Computed values

Mg4HfN4 (R-3m, no. 166) by r2SCAN -> calculated energy band gap 2.37 eV
K2CdO(O2) (Cc) by HSE06 -> calculated energy band gap 2.97 eV